Simulation summary

HSE06 run on RbBr (R3m) finished: mean electron mass = 0.39 electron masses
r2SCAN+D4 run on C22H12S2 (P21), at 4 GPa finished: mean electron mass = 1.51 electron masses
MS0 run on CdInGaGeN4 (I-4) finished: mean electron mass = 0.09 electron masses
PBEsol run on Li2HgSiSe4 (Aem2) finished: mean electron mass = 0.23 electron masses
HLE17 run on KHS (Pmm2) finished: mean electron mass = 0.53 electron masses
revTPSS run on SiP2O7 (P63/m), +2% equibiaxial strain in (0001), other strain components zero finished: mean electron mass = 0.53 electron masses
WC run on alpha-AgGaO2 (R-3m) finished: mean electron mass = 0.31 electron masses
PBEsol run on Mn2GeSe4 (I-42m), -1.6% uniaxial strain along [001] finished: mean electron mass = 0.85 electron masses
PBEsol run on Mg2Cd3S3Se2 (Imm2), +1% uniaxial strain along [001] finished: mean electron mass = 0.15 electron masses
rVV10 run on C26H16O2 (P21/c), +2% biaxial strain parallel to (010) finished: mean electron mass = 1.70 electron masses
r²SCAN run on BaPbHgO2Cl2 (Cm), at the lattice parameters of BaPbHgO2Br2 finished: mean electron mass = 0.89 electron masses
GAM run on zinc blende BeTe, under uniaxial strain of +2.4% in the [110] direction finished: mean electron mass = 0.43 electron masses
N12 run on Sr2CaB2Se6 (C2/m) finished: mean electron mass = 0.90 electron masses
rev-vdW-DF2 run on InGa7Se5S3 (P3m1) finished: mean electron mass = 0.13 electron masses
LDA run on CaMgS2 (Pmmn) finished: mean electron mass = 0.51 electron masses
SCAN run on YLuO3 (R-3c) finished: mean electron mass = 0.48 electron masses
AM05 run on CsZn2I5 (C2) finished: mean electron mass = 0.37 electron masses
HSE06+D3 run on C13H16Ru (P212121) finished: mean electron mass = 3.55 electron masses
LDA run on C2Cl4N3P (Cmcm) (remark: doubtful) finished: mean electron mass = 6.57 electron masses
r²SCAN run on Li3TeS3F (R3m) finished: mean electron mass = 0.46 electron masses
r²SCAN run on Föppl-structure LiO, -4.5% equibiaxial strain in (10-10), other strain components zero finished: mean electron mass = 1.01 electron masses
PBEsol run on Mg2SeS (P-4m2), under uniaxial strain of -3% in the [100] direction, other dimensions fixed finished: mean electron mass = 0.24 electron masses
PBEsol run on KAl2TaO6 (R-3) finished: mean electron mass = 1.27 electron masses
PBEsol+D3(BJ) run on CH3Cl3Sn (Pnma) finished: mean electron mass = 0.80 electron masses
PBEsol run on NaCaScF6 (P3) (remark: doubtful) finished: mean electron mass = 5.25 electron masses
r²SCAN run on SrTa4O11 (P6322), +1% uniaxial strain along [1-100] finished: mean electron mass = 1.94 electron masses
GLLB-SC run on hexagonal Y2O3 (P-3m1), under uniaxial strain of -3% in the [11-20] direction, other dimensions fixed finished: mean electron mass = 0.89 electron masses
PBEsol run on K2HfClBr5 (I4mm) (remark: doubtful) finished: mean electron mass = 1.12 electron masses
HSE06 run on K2PdZn2Cl8 (C2/m) finished: mean electron mass = 2.53 electron masses
LDA run on C7H4I2Se (P21/m) (remark: doubtful) finished: mean electron mass = 1.74 electron masses
r²SCAN run on Na3TaF8 (C2/c), -2% biaxial strain parallel to (100) (remark: doubtful) finished: mean electron mass = 7.86 electron masses
AM05 run on KAg3ZrSe2S2 (Cmm2) finished: mean electron mass = 0.31 electron masses